KHgSb [P6_3/mmc] was studied in HSE06 with spin–orbit coupling, where its undoped carriers of each sign (300 K) equals 5.2e+16 per cm³, its undoped carriers of each sign (600 K) equals 2e+18 per cm³ and its undoped carriers of each sign (900 K) equals 8.8e+18 per cm³. SrNi2S4 [P2_1/m] was studied in r2SCAN with spin–orbit coupling (remark: The undoped crystal's own electrons and holes change the coefficient by 10 μV/K or more up to 10¹⁹ per cm³ at 600 K and up to 10²⁰ at 900 K, and the second set's often at heavier doping and lower temperature too. Those values, of which some even have their sign reversed, hang on the gap, and on giving electrons and holes the same relaxation time. r2SCAN usually makes a gap too narrow), where its undoped carriers of each sign (600 K) equals 5e+17 per cm³ and its undoped carriers of each sign (900 K) equals 8.7e+18 per cm³. AsTe [P-3m1] was studied in r2SCAN with spin–orbit coupling (remark: The undoped crystal's own electrons and holes change the coefficient by 10 μV/K or more up to 10¹⁹ per cm³ at 300 K, up to 10²⁰ at 600 K and up to 10²⁰ at 900 K, and the second set's often at heavier doping and lower temperature too. Those values, of which some even have their sign reversed, hang on the overlap, and on giving electrons and holes the same relaxation time. r2SCAN can close a real gap. HSE06 gives these bands no gap), where its undoped carriers of each sign (300 K) equals 2e+19 per cm³, its undoped carriers of each sign (600 K) equals 6.1e+19 per cm³ and its undoped carriers of each sign (900 K) equals 1.2e+20 per cm³. BiPd2O4 [P-1] was studied in HSE06 with spin–orbit coupling, where its undoped carriers of each sign (300 K) equals 8.1e+15 per cm³, its undoped carriers of each sign (600 K) equals 3.2e+18 per cm³ and its undoped carriers of each sign (900 K) equals 2.8e+19 per cm³.